Computed values

Ag (#225) (stretched along [100], otherwise unconstrained) was studied in PBEsol (remark: past the first instability in r2SCAN), where its true tensile stress at 27.5% strain equals 15.6 GPa, its true tensile stress at 30% strain equals 16.1 GPa, its true tensile stress at 32.5% strain equals 16.3 GPa, its true tensile stress at 35% strain equals 16.4 GPa, its true tensile stress at 37.5% strain equals 16.4 GPa and its true tensile stress at 40% strain equals 16.1 GPa.
Within r2SCAN, the defect pair of molybdenum and off-center fluorine, each replacing one ruthenium atom, in Ru (#194) (supercell of 96 sites, pair distance 2.08 Å, ideal sites 2.65 Å apart, 2 shared host neighbours, F with 2 neighbouring Ru) is found to have a shortest F-Ru interatomic distance of 2.15 Å and an offset Δr(F) from the lattice site of 0.80 Å.
Within PBEsol on HSE06 geometries, interstitial Ti in diamond-cubic Ge (Fd-3m) (at the measured lattice, charge +2, spin 1, about C3v symmetry, nucleus: Ti with 10 Ge at 2.57 to 2.93 Å, part of the defect and with the most spin) (remark: transition-metal guests' couplings missed their lab check; much of the isotropic part may be the PAW potential's error; the orbital term is left out, and may be large) is found to have an isotropic HFCC of titanium-47 of 13.0 MHz.
polar orthorhombic (Pca21) HfO2 with Ga on 9.38% of the cation sites and V on 9.38% of the cation sites (stress-free, one quasi-random Hf26Ga3V3O64 cell) was studied in LDA (remark: not checked against measurements), where its lattice constant a equals 5.190 Å, its cell parameter b equals 4.929 Å and its unit-cell parameter c equals 4.965 Å.
Al on La's site next to N on O's site in hexagonal La2O3 (P-3m1) (charge +2, at a 4-fold site of O, C1 symmetry, atom: the defect's Al, with 3 O and 1 N as neighbours) was studied in r2SCAN, where its maximum eigenvalue of the atom's 3×3 on-site Hessian block (all other atoms frozen) equals 29.5 eV/Å², its middle eigenvalue of the on-site force-constant matrix with all other atoms held fixed equals 22.4 eV/Å² and its self-force constant along the softest principal axis with the rest of the lattice frozen equals 19.3 eV/Å².
The metal atom (of those within 4 Å) whose 1s level changes most at interstitial H (charge +1) in amorphous In-Ga-Zn-O (In:Ga:Zn = 4:1:1) was studied in r2SCAN (remark: such values missed their lab check; a learned potential made the glass; some sites include a lasting rearrangement of the glass), where its ⁶⁷Zn nuclear quadrupole coupling constant C_Q (mean absolute value, 4 sites with Zn in that position) equals 23.4 MHz, its 4-site minimum of the magnitude of C_Q = eQV_zz/h for Zn-67 where the atom in question is Zn equals 14.6 MHz, its upper end of the range of ⁶⁷Zn C_Q magnitudes across 4 sites occupied by zinc equals 28.6 MHz and its 1σ scatter of absolute ⁶⁷Zn C_Q values over 4 sites occupied by Zn equals 6.2 MHz.
The (S_O–V_Si) defect complex in quartz (O2Si) (#154) (charge +1, spin 1/2, about C1 symmetry, nucleus: O with 1 S at 1.59 Å and 1 Si at 1.66 Å, 1.59 Å from the atom with the most spin) was studied in HSE06 (remark: this charge is never the stable one), where its ¹⁷O HFC principal value Aii (lowest in magnitude) equals 8.51 MHz, its principal component of A(¹⁷O) with the second-largest magnitude equals 9.14 MHz, its ¹⁷O principal hyperfine coupling constant (largest in magnitude) equals -24.0 MHz and its core spin-polarisation contribution to A_iso(¹⁷O) equals 7.58 MHz.
Within rev-vdW-DF2, Mn_2 cluster on the clean GaN(10-10) surface (most stable configuration found, no reaction with the surface) (remark: the same calculation in r2SCAN+rVV10 missed its lab check; the intact adatom is only metastable) is found to have an average adatom–adatom binding energy per atom of the cluster, isolated-adatom reference (positive = attractive) of 0.19 eV and a detachment energy of one atom to an isolated adatom of 0.38 eV.